## ZnTe(100) slab (P42/mnm), slab thickness = 7.4 Å
bond-order (force field) results
surface energy: 0.6 J/m2
measured: ZnTe (F-43m): surface energy = 0.56 J/m² ((110) face, fracture energy, fracture experiments)

## MoSi2-type Au2Al (I4/mmm), (100) surface, 11.7 Å film
EAM (force field) results
surface energy: 1.1 J/m2

## CoPtCuAl5(110) slab (P4mm), slab thickness = 6.0 Å
r²SCAN+rVV10 results
remark: doubtful: it includes the strain energy of another functional's geometry
surface energy: 1.7 J/m2

## Ni4ZnAl(100) slab (C2/m), slab thickness = 7.6 Å
HSE06 results
remark: doubtful: it includes the strain energy of another functional's geometry
surface energy: 2.0 J/m2